DFT results

With r²SCAN, we obtain for Cd on C's site in 3C-SiC (space group F-43m) a distance between Cd and its nearest neighbor Si in the +4 charge state of 2.39 angstrom, a Δr(Cd) from the lattice site, q = +4 of 0.01 angstrom, a distance between Cd and its nearest neighbor Si in the +3 charge state of 2.36 angstrom and a Δr(Cd) from the lattice site, q = +3 of 0.31 angstrom.